Calculated properties

Ru(0001) with 0.25 ML of O in hcp hollows, (2×2), band of the antisymmetric deformation of CH3 bonded to three Ru (the lower in wavenumber of 2 such; one mode per cell) at the reacting site after the step AlMe3 → AlMe2* + Me*, A_cell = 1.0 nm²; rev-vdW-DF2 (remark: not checked against measurements; the product may have lower forms); infrared intensity (per cell, field normal to the surface): 0.1 km/mol
cubic scandia in Ia3̄, interstitial hydrogen, total magnetic moment 1 μB for q = 0 and 0 μB for q = -1; DD-r2SCAN (remark: one charge is never the lowest (negative U); from an extrapolated curve; such barriers missed their lab check, and real ones can be far lower); classical capture barrier from the configuration-coordinate curves (hole capture at charge -1): 0.33 eV
TiO₂(101) (anatase, clean surface), Cl atom (bonded to Ti) of intact adsorbed TiCl4, adsorbate coverage of 0.86 per nm²; PBEsol ΔSCF on r2SCAN+rVV10 geometries (remark: its lab check passed, but had no case like this); core-level Cl 2p3/2 binding energy (from the vacuum level of the adsorbate-free surface, calibrated to one measured line): 203.43 eV
F- and NH-terminated amorphous Si₃N₄ (4.3 and 4.3 per nm², respectively), surface N atom (bonded to N and 2 Si; 3.3 Å below the adsorbate-free surface's top heavy atom) beside adsorbed atomic O, adsorbate coverage of 0.86 per nm²; HSE06 ΔSCF on r2SCAN+rVV10 geometries (remark: its lab check passed, but had no case like this; one small patch, and a learned potential made the glass; the surface is metastable, as it has a lower form; a bond of the surface opens); core-level N 1s binding energy (from the vacuum level of the adsorbate-free surface, calibrated to one measured line): 404.19 eV; core-level N 1s binding-energy shift (relative to the substrate's own line): 1.28 eV
step TiF₄* + SiCl₃* → TiF₃* + SiCl₃F* on the Si/Ti-terminated (131) facet of C54-TiSi₂ (axes a < b < c); harmonic transition-state theory on RPBE//rev-vdW-DF2 (remark: further bonds break past the saddle); log10 of the forward rate constant in s⁻¹ (200 °C, per site at unit coverages): -2.3; log10 of the forward rate constant in s⁻¹ (300 °C, per site at unit coverages): 0.3; log10 of the forward rate constant in s⁻¹ (400 °C, per site at unit coverages): 2.1; log10 of the backward rate constant in s⁻¹ (300 °C, per site at unit coverages): 9.0
o-hafnia in Pca2₁, strontium substituting for hafnium, total magnetic moment 2 μB for q = +2 and 1 μB for q = +1, metastable configuration at q = +1; HSE06 + one-dimensional multiphonon theory (remark: the same atoms are lower as another defect; from an extrapolated curve; such values missed their lab check badly, and real capture can be far faster); direct multiphonon capture cross-section at 300 K (hole capture at charge +1): 1.2e-17 cm²; direct multiphonon capture cross-section at 150 K (hole capture at charge +1): 1.3e-18 cm²; direct multiphonon capture cross-section at 450 K (hole capture at charge +1): 3.5e-17 cm²; direct multiphonon capture coefficient at 300 K (hole capture at charge +1): 7.6e-11 cm³/s; activation energy of the capture cross-section near 300 K (hole capture at charge +1): 0.08 eV
an extra Rh atom in amorphous HfAl2O5, charge +2, mean over cells' lowest sites; DFT (r2SCAN) (remark: a learned potential made the glass); Bader charge of Rh: 0.94 e; net spin moment: 1 μB
aluminum nitride, magnesium substituting for aluminum neighboring a missing aluminum atom, total magnetic moment 2 μB for q = 0 and 3 μB for q = -1; DFT (r2SCAN) (remark: the spin is unsure; may be a broken-symmetry spin state; this method missed its lab check); transition level above valence band (0/-1): 0.84 eV; transition level below conduction band (0/-1): 4.06 eV
gaseous Ti(NCO)(NMe2)3⁺, doublet, cation of: tris(dimethylamido)(isocyanato)titanium; ωB97X-D3(BJ); shortest Ti-N distance (center to ligand): 1.835 Å; longest Ti-N distance (center to ligand): 2.086 Å; smallest N-Ti-N angle: 100 degrees; largest N-Ti-N angle: 116 degrees
SiC in P63mc, In on Si's site at the Si core of the basal 90° Shockley partial, 4H polytype, Burgers vector 1/3⟨1-100⟩, line along ⟨11-20⟩, glide plane (0001), core structure: glide set, with the single-period reconstruction, one defect per 12.3 Å of line; DFT (r2SCAN); distance from In to its nearest atom (in the bulk, charge -1): 2.12 Å; Löwdin charge of In (in the bulk, charge -1): 0.66 e
loss of one F atom from adsorbed OCFO to the Ir(100) surface, leaving CO₂* and F*; r2SCAN+rVV10//rev-vdW-DF2 (remark: the same calculation in rev-vdW-DF2 missed its lab check; the saddle is mainly another motion than the bond's breaking); activation barrier from the adsorbed reactant: 1.07 eV
the gas-phase ligand exchange MoHF5 + SiH4 → MoH2F4 + SiH3F; r2SCAN-D4//ωB97X-D3(BJ) (remark: not checked against measurements; a lower saddle may exist); activation enthalpy at 298 K (from separated reactants, singlet path): 53.1 kJ/mol
an As vacancy with added H near the interface of pseudomorphic In0.5Ga0.5As on InP(001), 0.8 Å into the In0.5Ga0.5As from interface 1; hybrid DFT (HSE06) (remark: one site in one model); net spin moment (charge state -1): 1 μB; length of the H atom's shortest bond, to Ga (charge state -1): 1.587 Å; intrinsic atomic orbital (IAO) charge of the H atom (charge state -1): -0.12 e; largest Hirshfeld spin of one atom, on In (charge state -1): 0.28 μB
ZrSSe/ZrS₂ heterobilayer (top/bottom) in AbC/BaC stacking, upper layer Se-Zr-S bottom to top, sites labeled bottom to top, uppercase for anions and lowercase for cations, strained to the same lattice parameter; HSE06 on r2SCAN+rVV10 geometries (remark: not checked against measurements); valence band maximum relative to the vacuum above (at Γ): -6.383 eV; share of the valence band maximum on layer 1 from the bottom: 0.00 %; share of the valence band maximum on layer 2 from the bottom: 100 %; conduction band minimum relative to the vacuum above (at M): -5.061 eV; share of the conduction band minimum on layer 1 from the bottom: 89 %; share of the conduction band minimum on layer 2 from the bottom: 11 %
amorphous oxide with a metal composition of In:Ga:Zn = 5:1:3, Ga atom (with a share of the trapped electrons; neighbours O at 1.87, 1.88 and 1.93 Å; nearest metal Zn at 2.46 Å; 1.42 Å from the defect) at an O vacancy (charge 0; the missing O was bonded to 1 In, 1 Ga and 1 Zn; nearest metals Ga at 1.4 Å, Zn at 1.6 Å, In at 2.1 Å, Zn at 3.3 Å and Zn at 3.4 Å); DFT (r2SCAN) (remark: a learned potential made the glass); gain of s electrons in the atom's sphere (relative to the same atom without the defect): 0.09
borosilicate glass with four B to 15 Si (modelled as Si30B8O72), one CO2 molecule, at one cell's bottleneck, in a ring of 7 Si, 3 B and 10 O atoms, centred 2.44 Å from the nearest atom of the undisturbed glass, closest contact C to O 2.69 Å; r2SCAN on r2SCAN+rVV10 geometries (remark: not checked against measurements; the glass is a bond-switching model); barrier to permeation (highest point of the easiest path through the glass, relative to the free gas): 0.44 eV; barrier to diffusion (highest point of the easiest path through the glass, relative to the lowest site): 0.61 eV
surface step H₂* → 2 H* over Al-terminated Al₃Ti(110) carrying 11.4 Cl per nm², lateral cell area: 1.4 nm²; optB88-vdW//rev-vdW-DF2 (remark: the same calculation in rev-vdW-DF2 missed its lab check on clean surfaces' barriers; the layer has a lower arrangement that the search missed; the barrier may be far too high, as the path may not begin at the reactant's lowest pose; the surface itself rearranges; may include a further rebuilding of the surface; a lower path may have been missed; DFT didn't follow the whole path); energy of the transition state relative to the gas-phase reactant: 0.77 eV
Al(CH₂CHCH₂)(C₂H₅) adsorbed on the (100) facet of NiAl with Al as the terminating layer; rev-vdW-DF2 (remark: some starts fell apart, so it may be short-lived); shortest bond from adsorbate Al to surface Al: 2.72 Å; shortest bond from adsorbate C to surface Al: 2.03 Å; longest Al-C bond length within the adsorbate: 2.44 Å; longest C-C bond length within the adsorbate: 1.55 Å
m-zirconium dioxide, calcium substituting for zirconium neighboring nitrogen substituting for oxygen, net charge +3, oxygen site of coordination number 3, defect symmetry C1; HSE06 at r2SCAN's lattice (remark: the structure may be metastable in r2SCAN); mean distance from N to 2 O neighbours (for the defect's N): 1.245 Å
aqueous cleavage of the Si-Si bond of SiH₃-SiH₃ (a cluster model of silicon) by water, in neat water with 6 additional explicit waters, associative route; PBE0-D3(BJ)/SMD//B3LYP-D4 (remark: this method missed its lab check); Gibbs energy barrier at 25 °C (largest rise from the reactants or any minimum reached first): 115.3 kJ/mol; log10 of the Eyring rate per bond in s⁻¹ (25 °C, in pure water): -7.4
a-SiO₂ terminated by OH at an areal density of 4.1 nm⁻², band of the O-H stretch of hydrogen-bonded OH bonded to Si (the lower in wavenumber of 2 such; one mode per cell) at the reacting site before the step (O)2Hf(NEtMe)2* + H2O → (O)2Hf(NEtMe)(OH)* + HNEtMe (earlier: Hf(NEtMe)4 binds at O-H and loses NEtMe as HNEtMe, then the grafted group loses NEtMe as HNEtMe to another O-H), A_cell = 1.5 nm²; r2SCAN+rVV10 (remark: such values missed their lab check in r2SCAN+rVV10; one small patch, and a learned potential made the glass); harmonic wavenumber: 3482 cm-1; harmonic wavenumber with D in place of H: 2540 cm-1
the gas-phase dissociation Mo(vtms)(CO)5 → Mo(CO)5 + SiMe3(vinyl), vtms: vinyltrimethylsilane; r2SCAN-D4//ωB97X-D3(BJ) (remark: not checked against measurements); bond dissociation energy at 0 K: 1.24 eV
single antimony adatom at an A-type step, with its square microfacet, on Au(111); transition-state theory on PBEsol with r2SCAN+rVV10's prefactor (remark: the same calculation in r2SCAN+rVV10 missed its lab check on barriers); rate per path of hopping on the terrace (25 °C): 4.6e+09 s⁻¹; rate per path of hopping on the terrace (100 °C): 1.6e+10 s⁻¹; rate per path of hopping on the terrace (250 °C): 6.9e+10 s⁻¹
hafnium diboride in P6/mmm, interstitial vanadium; PBEsol on r2SCAN geometries (remark: not checked against measurements; may not be converged with the cell's size; it pushes an atom of B off its site); solution energy (against bulk V): 11.12 eV